Calculated properties

crystal  functional  remark  log10(k∞/cm³ molecule⁻¹ s⁻¹) at 100 °C  log10(k∞/cm³ molecule⁻¹ s⁻¹) at 200 °C  log10(k∞/cm³ molecule⁻¹ s⁻¹) at 300 °C  log10(k∞/cm³ molecule⁻¹ s⁻¹) at 400 °C
PtCl₂(CO)₂ + SiHCl₃ → Pt(SiCl₃)Cl(CO)₂ + HCl (silylation, gas phase)  transition-state theory with Eckart tunneling on PBE0-D3(BJ)//ωB97X-D3(BJ)  not checked against measurements; a lower saddle may exist  -31.7  -28.2  -26.0  -24.4
oxidative addition reaction Ir(CH₂CHCH₂)(CO)₂ + H₂O → IrH(CH₂CHCH₂)(OH)(CO)₂ in the gas phase  transition-state theory with Eckart tunneling on CCSD(T)//ωB97X-D3(BJ)  the same calculation in ωB97M-V missed its lab check on rates; may be far slower at low pressure; its basis overbinds saddles with such heavy atoms, so the barrier is probably too low  -33.5  -29.4  -26.6  -24.6